Relaxed structures from a DFT study of an adlayer of dmap on Al-terminated Ni2Al3(10-11)

They can include metastable forms and reference structures, such as a clean host or a free molecule. Learned potentials proposed many of the starting structures, and made any amorphous part.

A slab (Al96C5H12NNi48O), relaxed in rev-vdW-DF2 with the first 80 atoms held:
163
Lattice="14.4624 0 0 -5.5086 13.3723 0 0 0 30" pbc="T T F"
Al 3.022 0.398 6
Al 11.372 2.069 6
Al 5.26 3.741 6
Al -0.852 5.412 6
Al 7.498 7.084 6
Al 1.386 8.755 6
Al 9.737 10.427 6
Al 3.625 12.099 6
Al 5.679 1.039 6.107
Al 8.526 1.554 6.054
Al -0.432 2.711 6.107
Al 2.414 3.226 6.054
Al 7.918 4.382 6.107
Al 10.764 4.897 6.054
Al 1.806 6.054 6.107
Al 4.652 6.569 6.054
Al 10.156 7.725 6.107
Al -1.46 8.24 6.054
Al 4.044 9.397 6.107
Al 6.891 9.912 6.054
Al -2.068 11.068 6.107
Al 0.779 11.583 6.054
Al 6.283 12.74 6.107
Al -5.333 13.255 6.054
Ni 1.365 1.507 7.418
Ni 9.716 3.178 7.418
Ni 3.604 4.85 7.418
Ni -2.508 6.521 7.418
Ni 5.842 8.193 7.418
Ni -0.27 9.864 7.418
Ni 8.081 11.536 7.418
Ni 1.969 13.207 7.418
Ni 10.133 0.478 7.528
Ni 4.022 2.149 7.528
Ni 12.372 3.821 7.528
Ni 6.26 5.492 7.528
Ni 0.148 7.164 7.528
Ni 8.498 8.835 7.528
Ni 2.386 10.507 7.528
Ni -3.725 12.178 7.528
Al 5.819 0.945 8.839
Al -0.292 2.617 8.839
Al 8.058 4.288 8.839
Al 1.946 5.96 8.839
Al 10.296 7.631 8.839
Al 4.184 9.303 8.839
Al -1.928 10.974 8.839
Al 6.423 12.646 8.839
Al 2.973 0.43 8.892
Al 8.477 1.587 8.946
Al 11.324 2.102 8.892
Al 2.365 3.258 8.946
Al 5.212 3.773 8.892
Al 10.716 4.929 8.946
Al -0.9 5.445 8.892
Al 4.604 6.601 8.946
Al 7.45 7.116 8.892
Al -1.508 8.273 8.946
Al 1.338 8.788 8.892
Al 6.843 9.944 8.946
Al 9.689 10.459 8.892
Al 0.73 11.616 8.946
Al 3.577 12.131 8.892
Al -5.381 13.287 8.946
Ni 10.275 0.383 10.257
Ni 4.163 2.054 10.257
Ni 12.514 3.726 10.257
Ni 6.402 5.397 10.257
Ni 0.29 7.069 10.257
Ni 8.64 8.74 10.257
Ni 2.529 10.412 10.257
Ni -3.583 12.083 10.257
Ni 12.932 1.025 10.366
Ni 6.82 2.696 10.366
Ni 0.708 4.368 10.366
Ni 9.058 6.04 10.366
Ni 2.946 7.711 10.366
Ni -3.166 9.383 10.366
Ni 5.185 11.054 10.366
Ni -0.927 12.726 10.366
Al 10.82 4.842 11.641
Al 4.723 6.519 11.641
Al 6.985 9.87 11.645
Al 0.855 11.544 11.637
Al -5.256 13.203 11.642
Al 8.624 1.494 11.675
Al -0.312 2.619 11.711
Al 2.49 3.161 11.66
Al 5.155 3.816 11.721
Al 1.899 5.992 11.727
Al 7.398 7.157 11.737
Al -1.377 8.181 11.657
Al 4.166 9.312 11.698
Al -1.931 10.998 11.719
Al 3.532 12.144 11.736
Al 2.934 0.443 11.798
Al 5.763 0.98 11.756
Al 11.29 2.136 11.782
Al 8.021 4.328 11.755
Al -0.948 5.461 11.774
Al 10.247 7.645 11.75
Al 1.302 8.825 11.777
Al 9.667 10.483 11.781
Al 6.379 12.682 11.75
Ni 6.98 2.606 13.132
Ni 13.122 0.883 13.238
Ni 0.856 4.261 13.179
Ni 3.505 4.909 13.222
Ni 3.125 7.59 13.217
Ni -2.994 9.276 13.188
Ni 5.367 10.93 13.177
Ni 1.912 13.26 13.183
Ni 1.289 1.581 13.308
Ni 9.593 3.199 13.337
Ni 9.246 5.869 13.307
Ni -2.588 6.568 13.274
Ni 5.743 8.252 13.269
Ni -0.355 9.935 13.296
Ni 8.031 11.577 13.27
Ni -0.696 12.631 13.301
Al -0.604 2.803 14.44
Al 5.211 3.671 14.367
Al 11.158 4.603 14.354
Al 4.943 6.344 14.417
Al 7.514 7.082 14.398
Al 3.914 9.502 14.432
Al 7.123 9.745 14.443
Al -2.194 11.184 14.45
Al 1.174 11.367 14.376
Al 3.726 12.2 14.414
Al -4.943 13.024 14.4
Al 3.172 0.542 14.504
Al 11.273 1.889 14.475
Al 2.581 3.151 14.498
Al -0.785 5.475 14.494
Al 1.798 6.057 14.517
Al 10.132 7.739 14.525
Al -1.259 8.108 14.46
Al 1.361 8.685 14.487
Al 9.734 10.354 14.504
Al 8.583 1.425 14.6
Al 7.849 4.357 14.647
Al 6.332 12.679 14.559
Al 5.852 1.058 14.662
O 7.275 1.301 15.997
H 9.718 2.958 16.941
N 7.972 4.188 16.913
H 10.014 4.709 17.035
H 8.275 6.288 17.048
H 6.009 3.443 17.09
H 6.57 5.763 17.171
C 7.288 1.724 17.365
C 9.351 3.898 17.371
C 7.003 3.217 17.518
C 7.602 5.521 17.459
H 5.236 1.134 17.759
H 8.291 1.488 17.767
H 0.938 13.224 18.032
C 6.248 0.926 18.145
H 9.387 3.845 18.475
H 6.958 3.432 18.603
H 7.69 5.512 18.56
H 6.272 1.176 19.215

A slab (Al96C5H12NNi48O), relaxed in rev-vdW-DF2 with the first 80 atoms held:
163
Lattice="14.4624 0 0 -5.5086 13.3723 0 0 0 30" pbc="T T F"
Al 3.022 0.398 6
Al 11.372 2.069 6
Al 5.26 3.741 6
Al -0.852 5.412 6
Al 7.498 7.084 6
Al 1.386 8.755 6
Al 9.737 10.427 6
Al 3.625 12.099 6
Al 5.679 1.039 6.107
Al 8.526 1.554 6.054
Al -0.432 2.711 6.107
Al 2.414 3.226 6.054
Al 7.918 4.382 6.107
Al 10.764 4.897 6.054
Al 1.806 6.054 6.107
Al 4.652 6.569 6.054
Al 10.156 7.725 6.107
Al -1.46 8.24 6.054
Al 4.044 9.397 6.107
Al 6.891 9.912 6.054
Al -2.068 11.068 6.107
Al 0.779 11.583 6.054
Al 6.283 12.74 6.107
Al -5.333 13.255 6.054
Ni 1.365 1.507 7.418
Ni 9.716 3.178 7.418
Ni 3.604 4.85 7.418
Ni -2.508 6.521 7.418
Ni 5.842 8.193 7.418
Ni -0.27 9.864 7.418
Ni 8.081 11.536 7.418
Ni 1.969 13.207 7.418
Ni 10.133 0.478 7.528
Ni 4.022 2.149 7.528
Ni 12.372 3.821 7.528
Ni 6.26 5.492 7.528
Ni 0.148 7.164 7.528
Ni 8.498 8.835 7.528
Ni 2.386 10.507 7.528
Ni -3.725 12.178 7.528
Al 5.819 0.945 8.839
Al -0.292 2.617 8.839
Al 8.058 4.288 8.839
Al 1.946 5.96 8.839
Al 10.296 7.631 8.839
Al 4.184 9.303 8.839
Al -1.928 10.974 8.839
Al 6.423 12.646 8.839
Al 2.973 0.43 8.892
Al 8.477 1.587 8.946
Al 11.324 2.102 8.892
Al 2.365 3.258 8.946
Al 5.212 3.773 8.892
Al 10.716 4.929 8.946
Al -0.9 5.445 8.892
Al 4.604 6.601 8.946
Al 7.45 7.116 8.892
Al -1.508 8.273 8.946
Al 1.338 8.788 8.892
Al 6.843 9.944 8.946
Al 9.689 10.459 8.892
Al 0.73 11.616 8.946
Al 3.577 12.131 8.892
Al -5.381 13.287 8.946
Ni 10.275 0.383 10.257
Ni 4.163 2.054 10.257
Ni 12.514 3.726 10.257
Ni 6.402 5.397 10.257
Ni 0.29 7.069 10.257
Ni 8.64 8.74 10.257
Ni 2.529 10.412 10.257
Ni -3.583 12.083 10.257
Ni 12.932 1.025 10.366
Ni 6.82 2.696 10.366
Ni 0.708 4.368 10.366
Ni 9.058 6.04 10.366
Ni 2.946 7.711 10.366
Ni -3.166 9.383 10.366
Ni 5.185 11.054 10.366
Ni -0.927 12.726 10.366
Al 2.505 3.181 11.64
Al 10.84 4.856 11.634
Al 4.729 6.517 11.644
Al 0.833 11.526 11.632
Al -5.257 13.207 11.641
Al 5.78 0.956 11.735
Al 8.61 1.494 11.659
Al -0.308 2.625 11.698
Al 8.05 4.314 11.721
Al -0.944 5.456 11.736
Al -1.361 8.178 11.678
Al 4.166 9.306 11.711
Al 6.967 9.851 11.657
Al 9.634 10.499 11.73
Al 6.379 12.676 11.728
Al 2.932 0.468 11.758
Al 11.289 2.138 11.777
Al 5.187 3.796 11.778
Al 1.901 5.994 11.751
Al 7.41 7.131 11.796
Al 10.243 7.665 11.752
Al 1.306 8.819 11.791
Al -1.969 11.016 11.758
Al 3.53 12.147 11.778
Ni -3.007 9.295 13.133
Ni 13.108 0.908 13.21
Ni 6.991 2.593 13.183
Ni 0.897 4.24 13.185
Ni -2.566 6.568 13.179
Ni 3.129 7.572 13.234
Ni 5.339 10.945 13.189
Ni 7.989 11.595 13.23
Ni 1.269 1.566 13.269
Ni 9.632 3.244 13.293
Ni 3.555 4.892 13.269
Ni 9.284 5.939 13.29
Ni 5.763 8.269 13.307
Ni -0.396 9.876 13.342
Ni -0.737 12.558 13.281
Ni 1.884 13.255 13.28
Al 1.191 11.269 14.324
Al 3.024 0.363 14.434
Al -0.565 2.817 14.43
Al 2.676 3.037 14.428
Al 11.162 4.676 14.371
Al -0.747 5.519 14.41
Al 5.014 6.358 14.409
Al 3.859 9.494 14.437
Al 9.716 10.382 14.387
Al -5.061 13.052 14.423
Al 5.622 1.075 14.488
Al 8.718 1.425 14.464
Al 11.344 1.994 14.487
Al 5.274 3.697 14.501
Al 7.814 4.482 14.461
Al 7.628 7.2 14.505
Al 1.271 8.56 14.491
Al 7.086 9.82 14.485
Al 3.697 12.168 14.498
Al 6.28 12.744 14.518
Al 1.86 5.988 14.564
Al 10.3 7.738 14.635
Al -1.432 8.106 14.611
Al -2.098 11.042 14.661
O -2.782 7.959 15.988
H 0.291 11.002 16.848
H -0.541 12.594 16.835
N -1.83 10.909 16.915
H -0.835 9.06 17.159
H 10.582 9.18 17.235
H -2.884 12.719 17.219
C -2.933 8.606 17.262
H -3.899 11.268 17.302
C -0.551 11.581 17.259
C -1.76 9.543 17.524
C -2.918 11.679 17.571
H 10.631 6.829 18.094
C -3.026 7.534 18.343
H -2.083 6.97 18.406
H -0.436 11.64 18.356
H -1.646 9.681 18.616
H -2.784 11.655 18.668
H -3.243 7.979 19.325

A slab (Al96C5H12NNi48O), relaxed in rev-vdW-DF2 with the first 80 atoms held:
163
Lattice="14.4624 0 0 -5.5086 13.3723 0 0 0 30" pbc="T T F"
Al 3.022 0.398 6
Al 11.372 2.069 6
Al 5.26 3.741 6
Al -0.852 5.412 6
Al 7.498 7.084 6
Al 1.386 8.755 6
Al 9.737 10.427 6
Al 3.625 12.099 6
Al 5.679 1.039 6.107
Al 8.526 1.554 6.054
Al -0.432 2.711 6.107
Al 2.414 3.226 6.054
Al 7.918 4.382 6.107
Al 10.764 4.897 6.054
Al 1.806 6.054 6.107
Al 4.652 6.569 6.054
Al 10.156 7.725 6.107
Al -1.46 8.24 6.054
Al 4.044 9.397 6.107
Al 6.891 9.912 6.054
Al -2.068 11.068 6.107
Al 0.779 11.583 6.054
Al 6.283 12.74 6.107
Al -5.333 13.255 6.054
Ni 1.365 1.507 7.418
Ni 9.716 3.178 7.418
Ni 3.604 4.85 7.418
Ni -2.508 6.521 7.418
Ni 5.842 8.193 7.418
Ni -0.27 9.864 7.418
Ni 8.081 11.536 7.418
Ni 1.969 13.207 7.418
Ni 10.133 0.478 7.528
Ni 4.022 2.149 7.528
Ni 12.372 3.821 7.528
Ni 6.26 5.492 7.528
Ni 0.148 7.164 7.528
Ni 8.498 8.835 7.528
Ni 2.386 10.507 7.528
Ni -3.725 12.178 7.528
Al 5.819 0.945 8.839
Al -0.292 2.617 8.839
Al 8.058 4.288 8.839
Al 1.946 5.96 8.839
Al 10.296 7.631 8.839
Al 4.184 9.303 8.839
Al -1.928 10.974 8.839
Al 6.423 12.646 8.839
Al 2.973 0.43 8.892
Al 8.477 1.587 8.946
Al 11.324 2.102 8.892
Al 2.365 3.258 8.946
Al 5.212 3.773 8.892
Al 10.716 4.929 8.946
Al -0.9 5.445 8.892
Al 4.604 6.601 8.946
Al 7.45 7.116 8.892
Al -1.508 8.273 8.946
Al 1.338 8.788 8.892
Al 6.843 9.944 8.946
Al 9.689 10.459 8.892
Al 0.73 11.616 8.946
Al 3.577 12.131 8.892
Al -5.381 13.287 8.946
Ni 10.275 0.383 10.257
Ni 4.163 2.054 10.257
Ni 12.514 3.726 10.257
Ni 6.402 5.397 10.257
Ni 0.29 7.069 10.257
Ni 8.64 8.74 10.257
Ni 2.529 10.412 10.257
Ni -3.583 12.083 10.257
Ni 12.932 1.025 10.366
Ni 6.82 2.696 10.366
Ni 0.708 4.368 10.366
Ni 9.058 6.04 10.366
Ni 2.946 7.711 10.366
Ni -3.166 9.383 10.366
Ni 5.185 11.054 10.366
Ni -0.927 12.726 10.366
Al 2.505 3.18 11.64
Al 10.84 4.856 11.635
Al 4.729 6.516 11.644
Al 0.834 11.525 11.635
Al -5.257 13.208 11.64
Al 5.781 0.955 11.734
Al 8.61 1.495 11.658
Al -0.308 2.625 11.698
Al 8.05 4.314 11.721
Al -0.944 5.456 11.736
Al -1.362 8.178 11.675
Al 4.165 9.306 11.711
Al 6.967 9.85 11.658
Al 9.633 10.5 11.727
Al 6.379 12.676 11.727
Al 2.933 0.467 11.761
Al 11.288 2.138 11.776
Al 5.187 3.796 11.779
Al 1.902 5.994 11.75
Al 7.41 7.13 11.796
Al 10.241 7.666 11.755
Al 1.306 8.819 11.791
Al -1.968 11.015 11.757
Al 3.529 12.148 11.777
Ni -3.005 9.293 13.131
Ni 13.108 0.907 13.209
Ni 6.991 2.593 13.185
Ni 0.898 4.239 13.184
Ni -2.567 6.567 13.178
Ni 3.13 7.573 13.235
Ni 5.336 10.946 13.186
Ni 7.987 11.595 13.23
Ni 1.27 1.564 13.268
Ni 9.631 3.245 13.293
Ni 3.554 4.893 13.271
Ni 9.286 5.942 13.294
Ni 5.764 8.269 13.307
Ni -0.395 9.879 13.341
Ni -0.741 12.558 13.282
Ni 1.882 13.256 13.281
Al 1.179 11.279 14.336
Al 3.021 0.36 14.44
Al -0.56 2.811 14.433
Al 2.678 3.035 14.427
Al 11.158 4.678 14.374
Al -0.751 5.508 14.411
Al 5.018 6.357 14.408
Al 3.867 9.492 14.44
Al 9.707 10.371 14.38
Al -5.061 13.047 14.42
Al 5.618 1.076 14.485
Al 8.721 1.423 14.462
Al 11.346 1.997 14.487
Al 5.274 3.698 14.503
Al 7.812 4.486 14.459
Al 7.635 7.208 14.504
Al 1.281 8.572 14.492
Al 7.076 9.826 14.489
Al 3.692 12.165 14.497
Al 6.276 12.746 14.517
Al 1.853 5.993 14.559
Al 10.311 7.741 14.649
Al -1.415 8.1 14.599
Al -2.108 11.035 14.659
O -2.752 7.97 15.979
N -1.88 10.884 16.922
H 0.228 11.147 16.884
H -0.727 12.667 16.865
H -0.759 9.105 17.124
H -3.076 12.601 17.232
C -2.813 8.504 17.309
H -3.977 11.075 17.274
C -0.663 11.654 17.286
H 10.658 8.98 17.434
C -1.702 9.524 17.524
C -3.036 11.557 17.569
H 11.025 6.593 18.094
H -1.685 6.886 18.215
C -2.677 7.357 18.306
H -0.568 11.717 18.385
H -1.56 9.667 18.612
H -2.921 11.524 18.667
H -2.812 7.707 19.34

A slab (Al96C5H12NNi48O), relaxed in rev-vdW-DF2 with the first 80 atoms held:
163
Lattice="14.4624 0 0 -5.5086 13.3723 0 0 0 30" pbc="T T F"
Al 3.022 0.398 6
Al 11.372 2.069 6
Al 5.26 3.741 6
Al -0.852 5.412 6
Al 7.498 7.084 6
Al 1.386 8.755 6
Al 9.737 10.427 6
Al 3.625 12.099 6
Al 5.679 1.039 6.107
Al 8.526 1.554 6.054
Al -0.432 2.711 6.107
Al 2.414 3.226 6.054
Al 7.918 4.382 6.107
Al 10.764 4.897 6.054
Al 1.806 6.054 6.107
Al 4.652 6.569 6.054
Al 10.156 7.725 6.107
Al -1.46 8.24 6.054
Al 4.044 9.397 6.107
Al 6.891 9.912 6.054
Al -2.068 11.068 6.107
Al 0.779 11.583 6.054
Al 6.283 12.74 6.107
Al -5.333 13.255 6.054
Ni 1.365 1.507 7.418
Ni 9.716 3.178 7.418
Ni 3.604 4.85 7.418
Ni -2.508 6.521 7.418
Ni 5.842 8.193 7.418
Ni -0.27 9.864 7.418
Ni 8.081 11.536 7.418
Ni 1.969 13.207 7.418
Ni 10.133 0.478 7.528
Ni 4.022 2.149 7.528
Ni 12.372 3.821 7.528
Ni 6.26 5.492 7.528
Ni 0.148 7.164 7.528
Ni 8.498 8.835 7.528
Ni 2.386 10.507 7.528
Ni -3.725 12.178 7.528
Al 5.819 0.945 8.839
Al -0.292 2.617 8.839
Al 8.058 4.288 8.839
Al 1.946 5.96 8.839
Al 10.296 7.631 8.839
Al 4.184 9.303 8.839
Al -1.928 10.974 8.839
Al 6.423 12.646 8.839
Al 2.973 0.43 8.892
Al 8.477 1.587 8.946
Al 11.324 2.102 8.892
Al 2.365 3.258 8.946
Al 5.212 3.773 8.892
Al 10.716 4.929 8.946
Al -0.9 5.445 8.892
Al 4.604 6.601 8.946
Al 7.45 7.116 8.892
Al -1.508 8.273 8.946
Al 1.338 8.788 8.892
Al 6.843 9.944 8.946
Al 9.689 10.459 8.892
Al 0.73 11.616 8.946
Al 3.577 12.131 8.892
Al -5.381 13.287 8.946
Ni 10.275 0.383 10.257
Ni 4.163 2.054 10.257
Ni 12.514 3.726 10.257
Ni 6.402 5.397 10.257
Ni 0.29 7.069 10.257
Ni 8.64 8.74 10.257
Ni 2.529 10.412 10.257
Ni -3.583 12.083 10.257
Ni 12.932 1.025 10.366
Ni 6.82 2.696 10.366
Ni 0.708 4.368 10.366
Ni 9.058 6.04 10.366
Ni 2.946 7.711 10.366
Ni -3.166 9.383 10.366
Ni 5.185 11.054 10.366
Ni -0.927 12.726 10.366
Al 8.608 1.506 11.647
Al 2.497 3.171 11.644
Al 4.721 6.513 11.636
Al -1.369 8.182 11.64
Al 0.869 11.535 11.637
Al 5.795 0.97 11.716
Al -0.316 2.635 11.719
Al 8.032 4.315 11.727
Al 10.846 4.842 11.655
Al 1.908 5.976 11.726
Al 7.387 7.135 11.743
Al 10.263 7.651 11.718
Al 4.149 9.328 11.717
Al 6.977 9.844 11.698
Al -1.949 11 11.706
Al 6.423 12.64 11.705
Al -5.252 13.183 11.67
Al 2.938 0.454 11.781
Al 11.284 2.123 11.778
Al 5.181 3.797 11.784
Al -0.936 5.463 11.775
Al 1.307 8.814 11.767
Al 9.639 10.479 11.787
Al 3.544 12.161 11.773
Ni -3 9.277 13.137
Ni 13.102 0.925 13.18
Ni 7.002 2.59 13.217
Ni 0.895 4.238 13.21
Ni 9.249 5.944 13.226
Ni 3.104 7.583 13.18
Ni -0.334 9.921 13.242
Ni 5.351 10.937 13.224
Ni -0.748 12.608 13.189
Ni 1.277 1.541 13.29
Ni 9.633 3.248 13.282
Ni 3.524 4.895 13.277
Ni -2.571 6.58 13.285
Ni 5.728 8.275 13.262
Ni 1.878 13.277 13.271
Ni 7.978 11.532 13.37
Al 8.808 1.376 14.428
Al 2.705 3.014 14.421
Al 4.938 6.394 14.397
Al 7.526 7.15 14.396
Al -1.226 8.112 14.435
Al 1.039 11.404 14.42
Al 6.177 12.837 14.411
Al 3.014 0.33 14.496
Al 5.588 1.091 14.47
Al 11.402 2.098 14.495
Al -0.485 2.753 14.492
Al 5.288 3.738 14.505
Al 7.843 4.47 14.489
Al 11.021 4.742 14.456
Al -0.814 5.417 14.488
Al 1.767 6.08 14.496
Al 10.18 7.761 14.503
Al 1.387 8.721 14.478
Al 3.946 9.43 14.472
Al 9.792 10.421 14.524
Al -2.088 11.072 14.472
Al 3.614 12.086 14.474
Al -5.13 13.086 14.471
Al 7.004 9.775 14.676
O 9.946 9.028 15.895
N 6.973 9.911 16.901
H 5.257 11.158 16.972
H 6.821 12.029 16.956
H 6.649 7.812 17.124
H 8.729 7.864 17.094
H 5.18 8.813 17.125
C 9.295 8.812 17.166
H 8.815 10.908 17.177
C 6.288 11.15 17.349
C 6.223 8.762 17.47
C 8.348 9.959 17.497
H 11.09 7.894 17.941
C 10.376 8.678 18.232
H -3.532 9.623 18.342
H 6.28 11.202 18.453
H 6.245 8.805 18.574
H 8.22 10.01 18.595
H 9.938 8.406 19.204

A slab (Al96C5H12NNi48O), relaxed in rev-vdW-DF2 with the first 80 atoms held:
163
Lattice="14.4624 0 0 -5.5086 13.3723 0 0 0 30" pbc="T T F"
Al 3.022 0.398 6
Al 11.372 2.069 6
Al 5.26 3.741 6
Al -0.852 5.412 6
Al 7.498 7.084 6
Al 1.386 8.755 6
Al 9.737 10.427 6
Al 3.625 12.099 6
Al 5.679 1.039 6.107
Al 8.526 1.554 6.054
Al -0.432 2.711 6.107
Al 2.414 3.226 6.054
Al 7.918 4.382 6.107
Al 10.764 4.897 6.054
Al 1.806 6.054 6.107
Al 4.652 6.569 6.054
Al 10.156 7.725 6.107
Al -1.46 8.24 6.054
Al 4.044 9.397 6.107
Al 6.891 9.912 6.054
Al -2.068 11.068 6.107
Al 0.779 11.583 6.054
Al 6.283 12.74 6.107
Al -5.333 13.255 6.054
Ni 1.365 1.507 7.418
Ni 9.716 3.178 7.418
Ni 3.604 4.85 7.418
Ni -2.508 6.521 7.418
Ni 5.842 8.193 7.418
Ni -0.27 9.864 7.418
Ni 8.081 11.536 7.418
Ni 1.969 13.207 7.418
Ni 10.133 0.478 7.528
Ni 4.022 2.149 7.528
Ni 12.372 3.821 7.528
Ni 6.26 5.492 7.528
Ni 0.148 7.164 7.528
Ni 8.498 8.835 7.528
Ni 2.386 10.507 7.528
Ni -3.725 12.178 7.528
Al 5.819 0.945 8.839
Al -0.292 2.617 8.839
Al 8.058 4.288 8.839
Al 1.946 5.96 8.839
Al 10.296 7.631 8.839
Al 4.184 9.303 8.839
Al -1.928 10.974 8.839
Al 6.423 12.646 8.839
Al 2.973 0.43 8.892
Al 8.477 1.587 8.946
Al 11.324 2.102 8.892
Al 2.365 3.258 8.946
Al 5.212 3.773 8.892
Al 10.716 4.929 8.946
Al -0.9 5.445 8.892
Al 4.604 6.601 8.946
Al 7.45 7.116 8.892
Al -1.508 8.273 8.946
Al 1.338 8.788 8.892
Al 6.843 9.944 8.946
Al 9.689 10.459 8.892
Al 0.73 11.616 8.946
Al 3.577 12.131 8.892
Al -5.381 13.287 8.946
Ni 10.275 0.383 10.257
Ni 4.163 2.054 10.257
Ni 12.514 3.726 10.257
Ni 6.402 5.397 10.257
Ni 0.29 7.069 10.257
Ni 8.64 8.74 10.257
Ni 2.529 10.412 10.257
Ni -3.583 12.083 10.257
Ni 12.932 1.025 10.366
Ni 6.82 2.696 10.366
Ni 0.708 4.368 10.366
Ni 9.058 6.04 10.366
Ni 2.946 7.711 10.366
Ni -3.166 9.383 10.366
Ni 5.185 11.054 10.366
Ni -0.927 12.726 10.366
Al 8.616 1.508 11.639
Al 2.49 3.184 11.637
Al 10.841 4.845 11.644
Al 6.945 9.852 11.636
Al 0.857 11.538 11.641
Al 5.804 0.955 11.699
Al -0.3 2.644 11.722
Al 5.169 3.784 11.739
Al 8.016 4.321 11.749
Al 4.75 6.507 11.672
Al 10.277 7.636 11.712
Al -1.384 8.178 11.658
Al 1.281 8.83 11.72
Al -1.973 11.005 11.726
Al 6.386 12.655 11.732
Al -5.249 13.196 11.659
Al 2.937 0.467 11.776
Al 11.299 2.124 11.78
Al -0.94 5.459 11.796
Al 1.89 5.994 11.754
Al 7.418 7.148 11.789
Al 4.142 9.344 11.758
Al 9.64 10.477 11.776
Al 3.538 12.167 11.763
Ni 3.108 7.618 13.131
Ni 13.102 0.923 13.186
Ni 7.011 2.566 13.187
Ni 3.543 4.895 13.178
Ni 9.244 5.902 13.234
Ni -3.012 9.275 13.188
Ni -0.365 9.927 13.225
Ni -0.754 12.609 13.205
Ni 1.281 1.574 13.293
Ni 9.666 3.222 13.272
Ni 0.938 4.273 13.299
Ni -2.585 6.599 13.306
Ni 5.721 8.208 13.337
Ni 5.37 10.885 13.283
Ni 7.993 11.586 13.281
Ni 1.874 13.264 13.269
Al 7.288 9.612 14.339
Al 5.554 1.135 14.434
Al 8.797 1.357 14.423
Al 2.803 3.008 14.379
Al 5.358 3.828 14.418
Al 11.131 4.687 14.408
Al 9.984 7.82 14.441
Al 1.361 8.71 14.366
Al 1.039 11.384 14.426
Al 3.617 12.047 14.443
Al 2.996 0.327 14.486
Al 11.389 2.031 14.506
Al -0.537 2.816 14.461
Al -0.712 5.541 14.502
Al 7.401 6.908 14.491
Al -1.268 8.155 14.489
Al 9.803 10.493 14.496
Al -2.075 11.075 14.517
Al 6.213 12.78 14.481
Al -5.137 13.124 14.461
Al 7.962 4.324 14.555
Al 4.71 6.423 14.586
Al 1.967 6.08 14.656
Al 4.01 9.352 14.666
O 3.387 6.332 15.976
N 4.235 9.19 16.938
H 6.335 9.533 16.885
H 5.322 11.014 16.865
H 5.456 7.504 17.109
H 2.132 9.369 17.25
C 5.427 10.006 17.291
H 3.032 10.893 17.283
C 3.507 6.678 17.359
H 1.466 7.464 17.457
C 4.493 7.839 17.534
C 3.064 9.837 17.583
H 4.038 5.842 17.863
H 1.657 5.792 18.003
C 2.132 6.784 18.005
H 5.528 10.078 18.389
H 4.652 7.978 18.622
H 3.154 9.768 18.682
H 2.212 7.123 19.049
